Simulation summary

PBE+D3(BJ) gives silver aluminum telluride (space group Amm2, #38) (P = 0.5 GPa) a lattice constant a of 3.899 Å, a lattice constant b of 3.883 Å, a lattice constant c of 13.57 Å, a density of 6.304 g/cm³, a mean distance to the nearest neighbour of 2.764 Å and a shortest distance from Ag to its first shell of neighbours of 2.815 Å. DFT (r2SCAN) predicts that Zr3Ti3C2N4 (space group Cm) (+1% uniaxial strain along [010]) has a longest distance from C to its first shell of neighbours of 2.308 Å and a mean transverse strain of -0.222 %. In experiments on MgTiO3 (R-3), the density is 4 g/cm³. DFT (r2SCAN) predicts that magnesium titanate (space group C2/m, #12) has a lattice constant a of 11.17 Å, a lattice constant b of 2.948 Å, a lattice constant c of 6.553 Å, a density of 3.824 g/cm³, a mean distance to the nearest neighbour of 1.897 Å and a β of the conventional cell of 104.7 °. PBE+D3(BJ) gives W2Mo2S7Se (space group Pm, #6) ((001) plane strained biaxially by -1%) a hole mass (harmonic mean over directions) of 0.766 m_e, an energy relative to the unstrained cell of 3.360 meV/atom and a mean in-plane stress, positive in tension of -2.909 GPa.